First-principles data

| Compound | Case | Functional | Remark | Result |
|---|---|---|---|---|
| bare Co(0001) surface | HfI4 adsorbed, 0.84 nm² cell | transition-state theory on rev-vdW-DF2//r2SCAN+rVV10 | this method missed its lab check on desorption | molecular desorption activation energy from the local Arrhenius slope at 250 °C 3.90 eV; log10 k_des (k_des in s⁻¹) for desorption of the intact molecule at 150 °C -29.1; log10 k_des (k_des in s⁻¹) for desorption of the intact molecule at 250 °C -20.2; log10 k_des (k_des in s⁻¹) for desorption of the intact molecule at 350 °C -14.2; log10 k_des (k_des in s⁻¹) for desorption of the intact molecule at 450 °C -9.8 |
| bare NiSi(010), in the setting Pnma, whose b is the shortest axis | HfCl4 adsorbed on a full inhibitor layer of aniline (bound by aniline → C6H6N* + H*; 2.7 per nm²), less one molecule per cell,, 1.13 nm² cell | transition-state theory on rev-vdW-DF2//r2SCAN+rVV10 | not checked against measurements; the slab has a lower form; with estimated vibrations | molecular desorption activation energy from the local Arrhenius slope at 250 °C 1.11 eV; log10 k_des (k_des in s⁻¹) for desorption of the intact molecule at 150 °C 4.8; log10 k_des (k_des in s⁻¹) for desorption of the intact molecule at 250 °C 7.3; log10 k_des (k_des in s⁻¹) for desorption of the intact molecule at 350 °C 9.0 |
| dehydrated amorphous SiO₂ with 1.4 free OH groups per nm² and strained, exposed Si atoms | HfCl4 adsorbed on a full inhibitor layer of butanethiol (bound by BuSH → C4H9S* + H*; 0.7 per nm²), 1.45 nm² cell | transition-state theory on optB88-vdW//r2SCAN+rVV10 | not checked against measurements; one patch of a glass that a learned potential made; the slab has a lower form; with estimated vibrations | molecular desorption activation energy from the local Arrhenius slope at 250 °C 1.06 eV; log10 k_des (k_des in s⁻¹) for desorption of the intact molecule at 150 °C 5.0; log10 k_des (k_des in s⁻¹) for desorption of the intact molecule at 250 °C 7.5; log10 k_des (k_des in s⁻¹) for desorption of the intact molecule at 350 °C 9.1 |
| bare Pt(111) | HfCl4 adsorbed on a full inhibitor layer of 3-hexyne (bound by hexyne → C6H9* + ½ H2; 3.0 per nm²), 1.67 nm² cell | transition-state theory on optB88-vdW//r2SCAN+rVV10 | not checked against measurements; with estimated vibrations | molecular desorption activation energy from the local Arrhenius slope at 250 °C 0.52 eV; log10 k_des (k_des in s⁻¹) for desorption of the intact molecule at 150 °C 10.3; log10 k_des (k_des in s⁻¹) for desorption of the intact molecule at 250 °C 11.5; log10 k_des (k_des in s⁻¹) for desorption of the intact molecule at 350 °C 12.3 |
| bare W(110) surface | (cyclopentadienyl)tris(dimethylamido)hafnium adsorbed on a full inhibitor layer of trimethoxy(phenyl)silane (bound by SiPh(OMe)3 → SiC9H13O3* + ½ H2; 1.3 per nm²), 1.48 nm² cell | transition-state theory on optB88-vdW//r2SCAN+rVV10 | not checked against measurements; with estimated vibrations | molecular desorption activation energy from the local Arrhenius slope at 250 °C 1.30 eV; log10 k_des (k_des in s⁻¹) for desorption of the intact molecule at 150 °C 3.6; log10 k_des (k_des in s⁻¹) for desorption of the intact molecule at 250 °C 6.6; log10 k_des (k_des in s⁻¹) for desorption of the intact molecule at 350 °C 8.6 |
| amorphous Al₂O₃ surface bearing 7.2 OH groups per nm² | GaCl3 adsorbed on a full inhibitor layer of (dimethylamino)trimethylsilane (bound by SiMe3(NMe2) + H* → SiC3H9* + C2H7N; 2.7 per nm²), 1.11 nm² cell | transition-state theory on optB88-vdW//r2SCAN+rVV10 | not checked against measurements; one patch of a glass that a learned potential made; the slab has a lower form; with estimated vibrations | molecular desorption activation energy from the local Arrhenius slope at 250 °C 1.30 eV; log10 k_des (k_des in s⁻¹) for desorption of the intact molecule at 150 °C 2.6; log10 k_des (k_des in s⁻¹) for desorption of the intact molecule at 250 °C 5.6; log10 k_des (k_des in s⁻¹) for desorption of the intact molecule at 350 °C 7.5 |
| amorphous WO₃ with 4.1 OH/nm² (model of the native oxide on W) | pyridine adsorbed, 1.46 nm² cell | transition-state theory on ωB97M-V//r2SCAN+rVV10 | not checked against measurements; one patch of a glass that a learned potential made | molecular desorption activation energy from the local Arrhenius slope at 250 °C 1.03 eV; log10 k_des (k_des in s⁻¹) for desorption of the intact molecule at 150 °C 5.1; log10 k_des (k_des in s⁻¹) for desorption of the intact molecule at 250 °C 7.4; log10 k_des (k_des in s⁻¹) for desorption of the intact molecule at 350 °C 9.0; log10 k_des (k_des in s⁻¹) for desorption of the intact molecule at 450 °C 10.1 |
| bare TiN(100) | MoCl5 adsorbed on a full inhibitor layer of bis(dimethylamino)dimethylsilane (bound by SiMe2(NMe2)2 → SiC4H12N* + C2H6N*; 1.1 per nm²), 1.78 nm² cell | transition-state theory on r2SCAN+rVV10 | not checked against measurements; with estimated vibrations | molecular desorption activation energy from the local Arrhenius slope at 400 °C 4.53 eV; log₁₀ of the Arrhenius prefactor for desorption of the intact molecule, in s⁻¹, at 400 °C 19.3; log10 k_des (k_des in s⁻¹) for desorption of the intact molecule at 250 °C -24.4; log10 k_des (k_des in s⁻¹) for desorption of the intact molecule at 400 °C -14.7; log10 k_des (k_des in s⁻¹) for desorption of the intact molecule at 550 °C -8.5 |
| a-Si₃N₄ with an areal density of 4.3 per nm² for NH₂ and 4.3 per nm² for NH | HfCl4 adsorbed on a full inhibitor layer of benzenethiol (bound by PhSH + NH2* → C6H5S* + NH3; 3.4 per nm²), less one molecule per cell,, 1.16 nm² cell | transition-state theory on ωB97M-V//r2SCAN+rVV10 | not checked against measurements; one patch of a glass that a learned potential made; the slab has a lower form; with estimated vibrations | molecular desorption activation energy from the local Arrhenius slope at 250 °C 1.48 eV; log10 k_des (k_des in s⁻¹) for desorption of the intact molecule at 150 °C 1.0; log10 k_des (k_des in s⁻¹) for desorption of the intact molecule at 250 °C 4.4; log10 k_des (k_des in s⁻¹) for desorption of the intact molecule at 350 °C 6.6 |
| bare Ru(0001) surface | tetrakis(ethylmethylamido)hafnium adsorbed on a full inhibitor layer of pyridine (bound by pyridine → pyridine*; 2.5 per nm²), less one molecule per cell,, 1.57 nm² cell | transition-state theory on r2SCAN+rVV10 | not checked against measurements; with estimated vibrations | molecular desorption activation energy from the local Arrhenius slope at 250 °C 1.30 eV; log₁₀ of the Arrhenius prefactor for desorption of the intact molecule, in s⁻¹, at 250 °C 20.4; log10 k_des (k_des in s⁻¹) for desorption of the intact molecule at 150 °C 5.0; log10 k_des (k_des in s⁻¹) for desorption of the intact molecule at 250 °C 8.0; log10 k_des (k_des in s⁻¹) for desorption of the intact molecule at 350 °C 9.9 |
| amorphous TiO2 with 4.1 OH per nm² | RuO4 adsorbed, 1.46 nm² cell | transition-state theory on r2SCAN+rVV10 | not checked against measurements; one patch of a glass that a learned potential made | molecular desorption activation energy from the local Arrhenius slope at 250 °C 0.61 eV; log₁₀ of the Arrhenius prefactor for desorption of the intact molecule, in s⁻¹, at 250 °C 16.2; log10 k_des (k_des in s⁻¹) for desorption of the intact molecule at 150 °C 8.9; log10 k_des (k_des in s⁻¹) for desorption of the intact molecule at 250 °C 10.3; log10 k_des (k_des in s⁻¹) for desorption of the intact molecule at 350 °C 11.2; log10 k_des (k_des in s⁻¹) for desorption of the intact molecule at 450 °C 11.9 |
| bare Cu(111) surface | bis(ethylcyclopentadienyl)ruthenium adsorbed on a full inhibitor layer of HCOOH (bound by HCOOH → CHO2* + ½ H2; 6.7 per nm²), 1.48 nm² cell | transition-state theory on optB88-vdW//r2SCAN+rVV10 | not checked against measurements; with estimated vibrations | molecular desorption activation energy from the local Arrhenius slope at 250 °C 1.04 eV; log10 k_des (k_des in s⁻¹) for desorption of the intact molecule at 150 °C 5.9; log10 k_des (k_des in s⁻¹) for desorption of the intact molecule at 250 °C 8.3; log10 k_des (k_des in s⁻¹) for desorption of the intact molecule at 350 °C 9.8 |
| amorphous HfO2 with 6.7 OH per nm² | (cyclopentadienyl)tris(dimethylamido)hafnium adsorbed on a full inhibitor layer of trichloro(propyl)silane (bound by Si(nPr)Cl3 + H* → SiC3H7Cl2* + HCl; 2.5 per nm²), less one molecule per cell,, 1.19 nm² cell | transition-state theory on HSE06-D3(BJ)//r2SCAN+rVV10 | not checked against measurements; one patch of a glass that a learned potential made; with estimated vibrations | molecular desorption activation energy from the local Arrhenius slope at 250 °C 1.14 eV; log10 k_des (k_des in s⁻¹) for desorption of the intact molecule at 150 °C 5.5; log10 k_des (k_des in s⁻¹) for desorption of the intact molecule at 250 °C 8.1; log10 k_des (k_des in s⁻¹) for desorption of the intact molecule at 350 °C 9.9 |
| native copper oxide modeled as Cu₂O(100) with 5.6 bridging OH nm⁻² | MoCl5 adsorbed on a full inhibitor layer of ethanol (bound by EtOH + OH* → C2H5O* + H2O; 5.6 per nm²), 1.43 nm² cell | transition-state theory on HSE06-D3(BJ)//r2SCAN+rVV10 | not checked against measurements; its electronic state is in doubt; the adsorbed precursor is ionized, so this holds only at about one per cell; with estimated vibrations | molecular desorption activation energy from the local Arrhenius slope at 400 °C 0.66 eV; log10 k_des (k_des in s⁻¹) for desorption of the intact molecule at 250 °C 10.2; log10 k_des (k_des in s⁻¹) for desorption of the intact molecule at 400 °C 11.6; log10 k_des (k_des in s⁻¹) for desorption of the intact molecule at 550 °C 12.5 |
| amorphous Ta₂O₅ surface bearing 4.7 OH groups per nm² | tricarbonyl(trimethylenemethane)ruthenium adsorbed on a full inhibitor layer of acetylacetone (enol) (bound by Hacac + OH* → C5H7O2* + H2O; 3.1 per nm²), 1.27 nm² cell | transition-state theory on ωB97M-V//r2SCAN+rVV10 | not checked against measurements; one patch of a glass that a learned potential made; the slab has a lower form; with estimated vibrations | molecular desorption activation energy from the local Arrhenius slope at 250 °C 0.66 eV; log10 k_des (k_des in s⁻¹) for desorption of the intact molecule at 150 °C 9.7; log10 k_des (k_des in s⁻¹) for desorption of the intact molecule at 250 °C 11.2; log10 k_des (k_des in s⁻¹) for desorption of the intact molecule at 350 °C 12.2 |
| hydroxylated rutile SnO2(110), with 4.7 terminal OH and 4.7 bridging OH per nm² | (dimethylamino)trimethylsilane adsorbed, 1.29 nm² cell | transition-state theory on HSE06-D3(BJ)//r2SCAN+rVV10 | not checked against measurements; a lower, reacted state exists; sensitive to the slab's thickness | molecular desorption activation energy from the local Arrhenius slope at 250 °C 0.72 eV; log10 k_des (k_des in s⁻¹) for desorption of the intact molecule at 150 °C 9.1; log10 k_des (k_des in s⁻¹) for desorption of the intact molecule at 250 °C 10.8; log10 k_des (k_des in s⁻¹) for desorption of the intact molecule at 350 °C 11.9; log10 k_des (k_des in s⁻¹) for desorption of the intact molecule at 450 °C 12.6 |